DFT results

With r2SCAN, we obtain for a neutral O interstitial (Oᵢ) in ordered In₀.₅Al₀.₅O (space group #166) (relative to the pure elements, supercell of 28 atoms) a formation energy of -0.2 eV.
With PET-OMAD-S (machine-learned potential), we obtain for Si at the N position (Si_N) (site 5 of 8) in ordered In₀.₁₂₅Al₀.₈₇₅N (space group #6) (1 of 16 replaced) a substitution energy of 8.1 eV.
With HSE06, we obtain for Cd at the Sb position (Cd_Sb) (5-fold site) in La2 Ni4 Pt1 Sb3 (space group #21) (1 of 9 replaced) a density of states within about 0.4 eV of the Fermi level of 0.428 states/eV per atom.
With TASK, we obtain for Bi1 Cr1 S3 (space group #2) a largest spin moment on one atom of 3.410 μB.
Calculations on ordered Cd₀.₂₅Zn₀.₇₅Te (space group #160) with HSE06 yield a theoretical widest gap near the Fermi level of 1.813 eV and a theoretical gap between filled and empty levels of 1.813 eV.
Calculations on the Ag2 Ca3 (100) surface (space group #127) (8.0 Å slab) with r2SCAN+SOC yield a surface energy of 0.7 J/m2.
Calculations on the half-Heusler YbPdBi (110) surface (9.4 Å slab) with BLYP yield a work function of 3.5 eV.
With r2SCAN+rVV10, we obtain for Au2 Co1 F12 Fe1 (space group #2) a volume of 13 Å³/atom.
With HSE06, we obtain for Li at the Zn position (Li_Zn) in Ca2 Rh3 Zn1 (space group #166) (1 of 4 replaced) a substitution energy of 0.9 eV.
With r2SCAN, we obtain for Sn at the Ti position (Sn_Ti) (site 1 of 3) in Ga6 N1 Ti10 (space group #162) (1 of 20 replaced) a density of states within about 0.4 eV of the Fermi level of 0.830 states/eV per atom.
With r2SCAN+D3(BJ), we obtain for Hg4 O8 S1 Te1 (space group #3) a volume of 18 Å³/atom.
Calculations on Ti at the Sn position (Ti_Sn) in Ru1 Sn2 (space group #140) (1 of 16 replaced) with PET-OMat-S (machine-learned potential) yield a substitution energy of -0.4 eV.
With vdW-DF-cx, we obtain for Ag1 Al1 Li1 Sc1 Se4 (space group #82) an elastic constant C44 of 11.55 GPa, a highest zone-centre vibration of the computed cell of 356.1 cm⁻¹, a Poisson's ratio (Hill average) of 0.401, a longitudinal speed of sound in a polycrystal of 3.621 km/s, a transverse speed of sound in a polycrystal of 1.473 km/s and an elastic Debye temperature of 169.0 K.
With PET-OMAD-S (machine-learned potential), we obtain for Cl6 In1 Rb1 Sn1 (space group #149) a formation energy of -1.3 eV/atom.
Calculations on Si at the P position (Si_P) (next to 1 Al, 1 Ga and 2 In) in ordered In₀.₃₇₅Ga₀.₃₇₅Al₀.₂₅P (space group #25) (1 of 16 replaced) with TASK yield a theoretical widest gap near the Fermi level of 1.693 eV and a theoretical gap between filled and empty levels of 0.000 eV.
Calculations on Co at the Cu position (Co_Cu) in Cu1 La3 (space group #62) (12.5% Co-doped) with HSE06 yield a density of states within about 0.4 eV of the Fermi level of 0.974 states/eV per atom.
Calculations on Bi at the Te position (Bi_Te) in H1 K2 Rb1 Te1 (space group #123) (1 of 8 replaced) with PBEsol yield a net spin moment of the cell of 1 μB and a largest spin moment on one atom of 0.601 μB.
With r2SCAN+SOC, we obtain for a neutral Al vacancy (V_Al) (site 1 of 4) in Al9 Cu2 Ir1 (space group #123) (relative to the pure elements, supercell of 48 atoms) (remark: doubtful: it includes the strain energy of another functional's geometry) a formation energy of 0.5 eV.
With r2SCAN, we obtain for a neutral Cu vacancy (V_Cu) in Cu1 Mg3 Sr1 (space group #11) (relative to the pure elements, supercell of 60 atoms) a formation energy of 0.5 eV.
Calculations on a neutral In vacancy (V_In) (site 2 of 2) in ordered In₀.₅Al₀.₅P₀.₇₅As₀.₂₅ (space group #156) (simulation box of 32 atoms) with r2SCAN+D4 yield a largest spin moment on one atom of 0.450 μB.
Calculations on a neutral Hf vacancy (V_Hf) in Ag3 Hf1 (space group #129) (simulation box of 32 atoms) with r2SCAN yield a density of states within about 0.4 eV of the Fermi level of 0.437 states/eV per atom.
With MACE-MPA-0 (machine-learned potential), we obtain for the Nb1 Ni2 Rh1 (001) surface (space group #59) (13.8 Å slab) a surface energy of 2.5 J/m2.
With PBEsol, we obtain for Au3 In5 Sn1 (space group #44) a lowest optical phonon at the zone centre (negative if imaginary) of 44.87 cm⁻¹.
Calculations on the Hf2 Mo1 Si2 Ta1 (100) surface (space group #31) (7.0 Å slab) with LDA (remark: doubtful: it includes the strain energy of another functional's geometry) yield a surface energy of 3.0 J/m2.
Calculations on the Hf2 N4 Zr3 (10-10) surface (space group #164) (8.3 Å slab) with r2SCAN yield a surface energy of 2.5 J/m2.
Calculations on Pd13Ag3 (space group Amm2) with r2SCAN yield a density of states within about 0.4 eV of the Fermi level of 1.341 states/eV per atom.
With PET-MAD-S 1.6+D3(BJ) (machine-learned potential), we obtain for Cl at the Se position (Cl_Se) (site 2 of 2) in Ga5 In1 S4 Se2 (space group #8) (1 of 6 replaced) a substitution energy of 0.3 eV.
Calculations on Ag3 S1 Se3 Ta1 (space group #160) with PET-OMat-S+D3(BJ) (machine-learned potential) yield a bulk modulus of 25 GPa.
Calculations on rock-salt ZrN (space group Fm-3m) with LDA yield a density of states within about 0.2 eV of the Fermi level of 0.334 states/eV per atom and a mean Fermi velocity of 10.18 10⁵ m/s.
Calculations on Li substituting for Pb (site 2 of 3) in Pb3SnS4 (space group P21/m) (1 in 12) with SG4 (remark: doubtful) yield a substitution energy of -0.7 eV.
With r2SCAN, we obtain for a neutral Te vacancy (V_Te) (site 1 of 3) in Pb7 S3 Se1 Te3 (space group #8) (relative to the pure elements, supercell of 42 atoms) a formation energy of 2.2 eV.
Calculations on a 2D form of Mn2 S6 Sn1 (space group #12) (2L) with v2-sregTM yield a largest spin moment on one atom of 2.961 μB.